DFT results

single-silanol-terminated (101) surface of α-cristobalite SiO2 with a hydroxyl density of 4.9 nm⁻², etch step (*O)3TiF + HF(g) + H2O(g) → (*O)2TiF2···*OH + H2O(g) (HF adding across the Ti-O back bond, with H2O as the proton's relay; Ti in place of the reacting Si atom), 1.63 nm² supercell | r²SCAN+rVV10 | calculated thin-slab bandgap (before the etch step, surface states included): 4.97 eV | calculated E_g of the thin slab at the TS, surface states included: 4.59 eV | calculated post-step slab gap (thin slab, incl. surface states, free of gaseous products): 4.37 eV
AlN(10-10), with one NH2 on each top Al and one H on each top N, reaction N-H* + BCl3 → N-BCl2* + HCl (first ligand exchange), 0.93 nm² cell | HSE06-D3(BJ)//r²SCAN+rVV10 | calculated electronic gap of the thin slab model with its surface states prior to the reaction step: 4.92 eV | vacuum-aligned highest occupied eigenvalue of the initial slab: -5.92 eV | vacuum-referenced LUMO level of the slab prior to the reaction: -1.00 eV | calculated E_LUMO − E_HOMO of the thin slab after the step (surface states counted, any volatile product removed): 4.88 eV | post-reaction HOMO level of the slab relative to E_vac (any gaseous by-product removed): -6.65 eV | E_LUMO of the reacted slab vs. vacuum (any gas-phase product removed): -1.77 eV
OH/H-terminated Si(100)-(2×1) (one of each per dimer, all OH on the same side of the dimer row), reaction O-H* + AlCl3 → O-AlCl2* + HCl (first ligand exchange), 1.18 nm² surface cell | HSE06-D3(BJ)//r²SCAN+rVV10 (remark: its k-points omit Γ, so the gap may be too wide) | calculated electronic gap of the thin slab model with its surface states prior to the reaction step: 1.99 eV | vacuum-aligned highest occupied eigenvalue of the initial slab: -5.25 eV | vacuum-referenced LUMO level of the slab prior to the reaction: -3.26 eV | calculated thin-slab E_g at the TS including surface states: 1.99 eV | calculated E_LUMO − E_HOMO of the thin slab after the step (surface states counted, any volatile product removed): 1.98 eV | post-reaction HOMO level of the slab relative to E_vac (any gaseous by-product removed): -6.15 eV
clean Si(001)-2×1, calculated in a cell of four dimers, neutral Ge atom on Si's site, 1.18 nm² surface cell | HSE06-D3(BJ)//r²SCAN+rVV10 (remark: its k-points omit Γ, so the gap may be too wide) | calculated gap of the thin slab with its surface states (with Ge in the top atomic layer): 0.79 eV | highest occupied level of the slab (with Ge in the top atomic layer, relative to vacuum): -5.43 eV | lowest unoccupied level of the slab (with Ge in the top atomic layer, relative to vacuum): -4.64 eV | calculated gap of the thin slab with its surface states (with Ge in the second atomic layer): 0.83 eV | highest occupied level of the slab (with Ge in the second atomic layer, relative to vacuum): -5.49 eV | lowest unoccupied level of the slab (with Ge in the second atomic layer, relative to vacuum): -4.66 eV
dimerized Ge(100)-(2×1) with one terminal Ge-H bond per dimer atom, etch step (*Ge)2(*GeH)GeF + HF(g) → (*Ge)2GeF2 + *GeH2 (HF breaking the Ge-Ge dimer bond), 1.28 nm² supercell | r²SCAN+rVV10 (remark: its k-points omit Γ, so the gap may be too wide) | calculated thin-slab bandgap (before the etch step, surface states included): 1.39 eV | calculated E_g of the thin slab at the TS, surface states included: 1.28 eV | calculated E_g of the thin slab with adsorbed products, surface states included: 1.46 eV
adsorbate-free GaN(10-10), etch step CH2F2(g) → CH2F (on 1 N) + F (on 1 Ga) (CH2F2 breaking its C-F bond), 0.99 nm² supercell | HSE06-D3(BJ)//r²SCAN+rVV10 | calculated thin-slab bandgap (before the etch step, surface states included): 2.82 eV | pre-reaction highest occupied energy level of the slab with respect to vacuum: -6.32 eV | E_LUMO − E_vac of the slab before reaction: -3.50 eV | calculated E_g of the thin slab at the TS, surface states included: 2.28 eV | calculated E_g of the thin slab with adsorbed products, surface states included: 2.92 eV
amorphous Si3N4 slab bearing 4.3 NH2 and 4.3 NH per square nanometer of surface, etch step (*N)3Si(NH2) + HF(g) + H2O(g) → (*N)3SiF + H2O(g) + NH3(g) (HF replacing NH2, with H2O as the proton's relay), initial d(Si-N) = 1.73, 1.73, 1.79, 1.79 Å at the reacting Si, 1.73 Å bond broken, cell area 1.16 nm² | HSE06-D3(BJ)//r²SCAN+rVV10 (remark: its edge-sharing tetrahedra may be unusually reactive; one patch of a glass that a learned potential made; one site of one small amorphous model; the surface is metastable, as it has a lower form) | calculated post-step slab gap (thin slab, incl. surface states, free of gaseous products): 4.56 eV | E_HOMO of the reacted slab (E_vac = 0, any gas product removed): -5.56 eV | slab LUMO energy vs. vacuum after reaction, with any gas-phase product removed: -1.00 eV
H/Si(001)-(2×1) surface, neutral Bi atom on Si's site, 2.36 nm² surface cell | r²SCAN+rVV10 (remark: its k-points omit Γ, so the gap may be too wide) | calculated gap of the thin slab with its surface states (with Bi in the ninth atomic layer): 0.07 eV | calculated gap of the thin slab with its surface states (with Bi in the top atomic layer, without that site's H): 1.36 eV
(0001) face of 4H-SiC with one hydrogen atom bonded to every surface silicon atom, etch step (*C)2SiH2 + H(g) → (*C)SiH2• + *CH (H• breaking the Si-C back bond, from the C side; once the site has reacted with 1 H2), 0.98 nm² supercell | HSE06-D3(BJ)//r²SCAN+rVV10 (remark: on the hexagonally stacked one of this polytype's two terraces) | calculated thin-slab bandgap (before the etch step, surface states included): 3.40 eV | pre-reaction highest occupied energy level of the slab with respect to vacuum: -6.45 eV | E_LUMO − E_vac of the slab before reaction: -3.05 eV